Computed values

crystal, system, method, remark, result
bare W-terminated WC(0001), "reaction Hf(NMe2)4 → C8H23HfN4* + H* (by C-H scission; Hf(NMe2)4 = tetrakis(dimethylamido)hafnium) at a full inhibitor layer of aniline (bound by aniline → C6H6N* + ½ H2; 3.4 per nm²), less one molecule per cell,, A = 0.88 nm², P = 10 Pa", transition-state theory on r2SCAN+rVV10, not checked against measurements; the layer has a lower form; with estimated vibrations, "log10 k_r (reverse reaction, k_r in s⁻¹) at 250 °C 8.7; log10 γ (γ = reaction probability per collision) at 250 °C -2.6"
Rh(111) (clean surface), "reaction Ru(EtCp)2 → Ru(EtCp)* + EtCp* (Ru(EtCp)2 = bis(ethylcyclopentadienyl)ruthenium), A = 0.99 nm², P = 10 Pa", transition-state theory on optB88-vdW//r2SCAN+rVV10, r2SCAN+rVV10 missed its lab check on sticking probabilities; a higher saddle may lie on the way; crowded by its periodic images; its electronic state is in doubt; r2SCAN+rVV10's magnetism here may be an artefact, "log10 k_r (reverse reaction, k_r in s⁻¹) at 250 °C 4.6; log10 γ (γ = reaction probability per collision) at 250 °C 0.0"
bare TiN(100), "reaction 4 PC8H18O3* → P2C16H34O5* + PC8H19O3* + PC8H17O3* + H2O* at a full inhibitor layer of octylphosphonic acid (bound by OctPO3H2 → PC8H18O3* + ½ H2; 5.0 per nm²), 1.78 nm² cell", transition-state theory on rev-vdW-DF2//r2SCAN+rVV10, r2SCAN+rVV10 missed its lab check on layers' densities and losses; a higher saddle may lie on the way; other bonds change too; the products may lie far above their lowest places; the saddle may be that of another motion; with estimated vibrations, "log10 k_r (reverse reaction, k_r in s⁻¹) at 250 °C 7.3"
Cu(111) (clean surface), "reaction Ru(tmm)(CO)3 → Ru(tmm)(CO)2* + CO* (Ru(tmm)(CO)3 = tricarbonyl(trimethylenemethane)ruthenium) at a full inhibitor layer of 2,2,6,6-tetramethyl-3,5-heptanedione (enol) (bound by Hthd → C11H19O2* + ½ H2; 1.3 per nm²), less one molecule per cell,, A = 1.48 nm², P = 10 Pa", transition-state theory on optB88-vdW//r2SCAN+rVV10, "not checked against measurements; an unconfirmed saddle; the inhibitors move aside, over an unknown barrier; with estimated vibrations", "log10 k_r (reverse reaction, k_r in s⁻¹) at 250 °C 2.1; log10 of the gross forward rate per site in s⁻¹ at 250 °C, not corrected for the reverse reaction 1.2"
hydroxylated wurtzite ZnO(0001) (5.6 bridging OH/nm²), "reaction HfCl4 → HfCl3* + Cl* at a full inhibitor layer of aniline (bound by aniline + OH* → C6H6N* + H2O; 4.9 per nm²), less one molecule per cell,, A = 1.44 nm², P = 10 Pa", transition-state theory on optB88-vdW//r2SCAN+rVV10, "not checked against measurements; a product has no bond to the surface, and might desorb; a surface atom is drawn up, over an unknown barrier; from a constrained structure, not a true saddle; other bonds change too; the polar slab has an unscreened field; the top may be a constrained point on the way into the layer; with estimated vibrations", "log10 k_r (reverse reaction, k_r in s⁻¹) at 250 °C -6.5"
Mo(110) (clean surface), "reaction Mo(CO)6 → Mo(CO)5* + CO* at a full inhibitor layer of hexafluoroacetylacetone (enol) (bound by Hhfac → C5HO2F6* + ½ H2; 2.6 per nm²), less one molecule per cell,, A = 1.54 nm², P = 10 Pa", transition-state theory on rev-vdW-DF2//r2SCAN+rVV10, "not checked against measurements; from a constrained structure, not a true saddle; the top may be a constrained point on the way into the layer; with estimated vibrations", "log10 k_r (reverse reaction, k_r in s⁻¹) at 250 °C -14.1; log10 γ (γ = reaction probability per collision) at 250 °C -4.3"
a-Si₃N₄ surface bearing 4.3 NH₂ groups and 4.3 NH groups per nm², "reaction C8H18O3P* + H2 → OctPO3H2 + H* at a full inhibitor layer of octylphosphonic acid (bound by OctPO3H2 + NH2* → PC8H18O3* + NH3; 4.3 per nm²), A = 1.16 nm², P = 10 Pa", transition-state theory on ωB97M-V//r2SCAN+rVV10, r2SCAN+rVV10 missed its lab check on layers' densities and losses; its edge-sharing tetrahedra may be unusually reactive; one patch of a glass that a learned potential made; the slab has a lower form, "log10 k_r (reverse reaction, k_r in s⁻¹) at 250 °C -3.4; E_A (Arrhenius) for volatile product desorption at 250 °C 2.35 eV; decadic logarithm of the rate constant for release of the gaseous product from the surface in s⁻¹ at 250 °C -1.9; log10 γ (γ = reaction probability per collision) at 250 °C -29.0"
Co(0001) (clean surface), "reaction C5H14NSi* → CH3* + C4H11NSi* at a full inhibitor layer of (dimethylamino)trimethylsilane (bound by SiMe3(NMe2) → SiC5H14N* + ½ H2; 2.0 per nm²), 1.47 nm² periodic slab model", transition-state theory on r2SCAN+rVV10, this method missed its lab check on layers' densities and losses; the products may lie far above their lowest places; with estimated vibrations, "log10 k_r (reverse reaction, k_r in s⁻¹) at 250 °C 4.0"
4H-SiC(0001) slab with every top-layer silicon atom terminated by one OH group, "reaction Mo(PhEt)2 → Mo(PhEt)* + PhEt (Mo(PhEt)2 = bis(ethylbenzene)molybdenum), A = 0.98 nm², P = 10 Pa", transition-state theory on HSE06-D3(BJ)//r2SCAN+rVV10, r2SCAN+rVV10 missed its lab check on sticking probabilities; a lower path may exist; crowded by its periodic images; its electronic state is in doubt; on the hexagonally stacked one of this polytype's two terraces; the path was followed in a higher electronic state; the saddle covers only part of the step; the saddle may be that of another motion, "log10 k_r (reverse reaction, k_r in s⁻¹) at 250 °C 1.7"
pristine amorphous HfO₂, "reaction Ru(tmm)(CO)3 → RuC7H6O3* (in which its C bonds to the surface's O; Ru(tmm)(CO)3 = tricarbonyl(trimethylenemethane)ruthenium), A = 1.19 nm², P = 10 Pa", transition-state theory on r2SCAN+rVV10, this method missed its lab check on sticking probabilities; one patch of a glass that a learned potential made, "log10 k_r (reverse reaction, k_r in s⁻¹) at 250 °C 7.8"
Ru(0001) (clean surface), "reaction Ru(acac)2(CO)2 → Ru(acac)2(CO)* + CO* (Ru(acac)2(CO)2 = bis(acetylacetonato)dicarbonylruthenium) at a full inhibitor layer of butanethiol (bound by BuSH → C4H9S* + ½ H2; 5.7 per nm²), less one molecule per cell,, A = 1.57 nm², P = 10 Pa", transition-state theory on rev-vdW-DF2//r2SCAN+rVV10, "not checked against measurements; a higher saddle may lie on the way; a product has no bond to the surface, and might desorb; from a constrained structure, not a true saddle; other bonds change too; the inhibitors move aside, over an unknown barrier; with estimated vibrations", "log10 k_r (reverse reaction, k_r in s⁻¹) at 250 °C 8.1"
wurtzite CoO(0001) with 5.7 bridging OH per nm² (a model of cobalt's native oxide), "reaction Ru(tmm)(CO)3 → Ru(tmm)(CO)2* + CO (Ru(tmm)(CO)3 = tricarbonyl(trimethylenemethane)ruthenium) at a full inhibitor layer of butylphosphonic acid (bound by BuPO3H2 → PC4H10O3* + H*; 2.8 per nm²), less one molecule per cell,, 1.40 nm² cell, gas at 10 Pa", transition-state theory on rev-vdW-DF2//r2SCAN+rVV10, "not checked against measurements; a product has no bond to the surface, and might desorb; an unconfirmed saddle; this method nearly closes the oxide's gap; with estimated vibrations", "log10 k_r (reverse reaction, k_r in s⁻¹) at 250 °C 2.7"